Simulation summary

r2SCAN gives SnGeSi4 (space group No. 44) (P = 0.5 GPa) a lowest optical phonon at the zone centre (negative if imaginary) of 81.37 cm⁻¹, a mean lattice thermal conductivity at 300 K of 55.39 W/(m K) and a mean lattice thermal conductivity at 300 K with a single isotope of each element of 63.34 W/(m K).
LDA gives 4H-Ge (space group P63/mmc) (-1.6% uniaxial strain along [11-20]) a lowest optical phonon at the zone centre (negative if imaginary) of 46.64 cm⁻¹.
r2SCAN gives HfTaIn4 (space group No. 123) (+2% (001) biaxial strain) a lowest optical phonon at the zone centre (negative if imaginary) of 63.01 cm⁻¹.
HSE06 predicts that cubic perovskite BaMoO3 (space group No. 221) (+3.6% biaxial strain parallel to (001), zero out-of-plane strain) has a lowest optical phonon at the zone centre (negative if imaginary) of 116.9 cm⁻¹.